a-GaZnO (Ga:Zn = 1:1), O atom (bonded to 1 Ga and 2 Zn; to 2 Ga and 1 Zn without the defect; 2.36 Å from the defect) at an O vacancy (charge +2; the missing O was bonded to 2 Ga and 1 Zn; nearest metals Ga at 1.6 Å, Ga at 2.0 Å, Zn at 2.0 Å, Zn at 3.0 Å and Zn at 3.4 Å) / HSE06 on r²SCAN geometries (remark: such values missed their lab check; a learned potential made the glass; includes a lasting rearrangement of the glass) / ¹⁷O quadrupole coupling C_Q (eQV_zz/h): 5.18 MHz
a-GaZnO (Ga:Zn = 1:2), O atom (bonded to 1 Ga and 2 Zn; 2.93 Å from the defect) at interstitial H (charge -1; as a hydroxyl; nearest metals Ga at 2.3 Å, Zn at 2.4 Å, Zn at 2.6 Å, Zn at 2.7 Å and Zn at 3.0 Å) / LAK on r²SCAN geometries (remark: such values missed their lab check; a learned potential made the glass; metals trap two of the electrons, and in HSE06 such forms are almost never as stable as charge +1; includes a lasting rearrangement of the glass) / ¹⁷O quadrupole coupling C_Q (eQV_zz/h): -3.95 MHz
amorphous In-Zn oxide (In:Zn = 1:5), O atom (bonded to 1 In and 3 Zn; 3.21 Å from the defect) at an O vacancy (charge +2; the missing O was bonded to 4 Zn; nearest metals Zn at 1.7 Å, Zn at 2.4 Å, Zn at 2.7 Å, Zn at 2.9 Å and In at 3.1 Å) / LAK on r²SCAN geometries (remark: such values missed their lab check; a learned potential made the glass; includes a lasting rearrangement of the glass) / ¹⁷O quadrupole coupling C_Q (eQV_zz/h): 2.41 MHz
amorphous form of Ga₂O₃, O atom (bonded to 3 Ga; 2.65 Å from the defect) at an O vacancy holding one H (charge +1; as H on metal; the missing O was bonded to 3 Ga; nearest metals Ga at 1.9 Å, Ga at 2.0 Å, Ga at 2.4 Å, Ga at 2.8 Å and Ga at 3.6 Å) / LAK on r²SCAN geometries (remark: such values missed their lab check; a learned potential made the glass) / ¹⁷O quadrupole coupling C_Q (eQV_zz/h): 5.64 MHz
amorphous In2O3, O atom (bonded to 4 In; 3.89 Å from the defect) at interstitial H (charge +1; as a hydroxyl; nearest metals In at 2.6 Å, In at 2.6 Å, In at 2.6 Å, In at 2.7 Å and In at 2.8 Å) / r2SCAN meta-GGA (remark: such values missed their lab check; a learned potential made the glass) / ¹⁷O quadrupole coupling C_Q (eQV_zz/h): 2.04 MHz / quadrupole asymmetry parameter η: 0.83
amorphous indium gallium zinc oxide with an atomic ratio of In:Ga:Zn = 4:1:1, O atom (bonded to 4 In; 2.46 Å from the defect) at interstitial H (charge -1; as a hydroxyl; nearest metals Ga at 2.4 Å, In at 2.7 Å, In at 2.7 Å, In at 2.9 Å and In at 3.1 Å) / LAK on r²SCAN geometries (remark: such values missed their lab check; a learned potential made the glass; metals trap two of the electrons, and in HSE06 such forms are almost never as stable as charge +1; includes a lasting rearrangement of the glass) / ¹⁷O quadrupole coupling C_Q (eQV_zz/h): 2.58 MHz
a-GaZnO (Ga:Zn = 5:1), O atom (bonded to 2 Ga and 1 Zn at 1.81 to 2.03 Å), quenched, defect-free, sample ID 6 / r²SCAN with semicore states (remark: such values missed their lab check; a learned potential made the glass; the sign means little, as η is near 1) / ¹⁷O quadrupole coupling C_Q (eQV_zz/h): -5.03 MHz
amorphous In-Ga oxide (In:Ga = 1:1), O atom (bonded to 2 In and 1 Ga; to 2 In and 2 Ga without the defect; 1.82 Å from the defect) at an O vacancy with one H 3.0 Å away (charge +1; as H on metal; the missing O was bonded to 2 In and 2 Ga; the metals nearest to the vacant site are In at 2.2 Å, Ga at 2.4 Å, Ga at 2.4 Å, In at 2.8 Å and Ga at 3.4 Å) / r2SCAN meta-GGA (remark: such values missed their lab check; a learned potential made the glass) / ¹⁷O quadrupole coupling C_Q (eQV_zz/h): 5.60 MHz / quadrupole asymmetry parameter η: 0.50
a-InGaO (In:Ga = 2:1), O atom (bonded to 2 In and 1 Ga; 3.40 Å from the defect) at interstitial H (charge -1; as H on metal; nearest metals In at 1.8 Å, In at 2.0 Å, Ga at 2.4 Å, Ga at 3.3 Å and Ga at 3.6 Å) / r2SCAN meta-GGA (remark: such values missed their lab check; a learned potential made the glass; usually not the lowest form at this charge) / ¹⁷O quadrupole coupling C_Q (eQV_zz/h): 5.11 MHz / quadrupole asymmetry parameter η: 0.53
amorphous indium gallium zinc oxide with an atomic ratio of In:Ga:Zn = 1:2:1, O atom (neighbours Ga at 1.80 Å (which has 4 O), Ga at 1.85 Å (4 O), Zn at 2.11 Å (4 O); 2.68 Å from the defect) at an O vacancy holding one H (charge -1; as H on metal; the missing O was bonded to 2 Ga and 1 Zn; nearest metals Ga at 1.4 Å, Ga at 2.1 Å, Zn at 2.6 Å, Ga at 2.9 Å and Ga at 3.1 Å) / HSE06 on r²SCAN geometries (remark: such values missed their lab check; a learned potential made the glass; it may ionize in a larger cell; metals trap two of the electrons, and in HSE06 such forms are almost never as stable as charge +1) / ¹⁷O quadrupole coupling C_Q (eQV_zz/h): 5.89 MHz / quadrupole asymmetry parameter η: 0.38
amorphous In-Ga-Zn oxide (In:Ga:Zn = 2:1:3), O atom (bonded to 1 In, 1 Ga and 2 Zn; 3.12 Å from the defect) at an O vacancy holding one H (charge -1; as H on metal; the missing O was bonded to 2 In and 2 Zn; nearest metals In at 2.2 Å, In at 2.3 Å, Zn at 2.4 Å, Ga at 2.9 Å and Zn at 3.0 Å) / HSE06 on r²SCAN geometries (remark: such values missed their lab check; a learned potential made the glass; it may ionize in a larger cell; metals trap two of the electrons, and in HSE06 such forms are almost never as stable as charge +1) / ¹⁷O quadrupole coupling C_Q (eQV_zz/h): 3.22 MHz
amorphous indium gallium zinc oxide with an atomic ratio of In:Ga:Zn = 2:3:1, O atom (bonded to 3 In and 1 Ga; 3.38 Å from the defect) at an O vacancy (charge +2; the missing O was bonded to 1 In and 2 Ga; nearest metals Ga at 2.3 Å, Ga at 2.4 Å, In at 2.6 Å, Zn at 2.8 Å and Ga at 3.1 Å) / HSE06 on r²SCAN geometries (remark: such values missed their lab check; a learned potential made the glass; includes a lasting rearrangement of the glass) / ¹⁷O quadrupole coupling C_Q (eQV_zz/h): 2.73 MHz